Calculated properties

DFT-r2SCAN run on orthorhombic hafnium(IV) oxide (Pca21), F(O)–Zr(Hf) finished: donor level (+1/0) above E_v = 4.49 eV
DFT-HSE06 run on tetragonal LaBiCu2O2Se2 (P4mm), N(O) center finished: acceptor ionization energy (0/-1) = 0.01 eV, acceptor level (0/-1) below E_c = 1.00 eV
DFT-HSE06 run on tetragonal AgPdAuF6(110) surface (P42nm), top layer F, then 2 F, from the bulk band edges finished: E_vac − E_CBM = 6.52 eV
r2SCAN with HSE06 band edges run on trigonal lithium metaniobate, As(Nb) center finished: no. of unpaired e⁻ (charge +4) = 0.00, no. of unpaired e⁻ (charge +1) = 1, no. of unpaired e⁻ (charge 0) = 0.00, no. of unpaired e⁻ (charge -2) = 0.00
r2SCAN with HSE06 band edges run on monoclinic strontium selenate (P21/c), Sr(i) center (remark: further charges may be stable) finished: emission FWHM at 300 K for hole capture in charge state 0 = 0.73 eV
DFT-r2SCAN run on monoclinic Ca5Si2N6(11-2) surface (C2/m), top layer Ca, then Ca2N2, from the bulk band edges finished: E_vac − E_CBM = -0.08 eV
DFT-HSE06 run on wurtzite gallium mononitride (P63mc), Al(Ga)–Li(i) finished: pairing energy for Fermi energy at the valence band edge (isolated defects minus complex) = 0.00 eV, pairing energy for Fermi energy at mid-gap (isolated defects minus complex) = 0.00 eV, pairing energy for Fermi energy at the conduction band edge (isolated defects minus complex) = 0.00 eV, pairing energy for neutral defects (isolated defects minus complex) = 0.00 eV
DFT-r2SCAN run on tetragonal Hf2Pd2InBi(110) surface (I-42d), top layer Hf2Pd2InBi, then Hf2Pd2InBi, from the bulk band edges finished: E_vac − E_CBM = 3.98 eV
DD-RSH-CAM run on trigonal WMo2Se2S4 (P3m1), V(S) center, 1b site (1/3, 2/3, 0.42) finished: acceptor ionization energy (0/-1) = 0.87 eV, acceptor level (0/-1) below E_c = 0.34 eV
r2SCAN+rVV10 with HSE06 band edges run on rocksalt barium monosulfide (Fm-3m), Li(i) center, at the defect's most favorable μ limit finished: formation energy (E_F = E_g/2) = -0.68 eV
DFT-r2SCAN run on tetragonal Sr2Ca2P2O (I4/mmm) finished: NN Ca–O separation = 2.28 Å, NN Sr–O separation = 2.71 Å, NN Ca–P separation = 3.08 Å
DFT-r2SCAN run on Ti2GaC MAX phase(10-11) surface (P63/mmc), top layer half a plane of C, then Ga finished: mean in-plane tensile surface stress = 0.9 N/m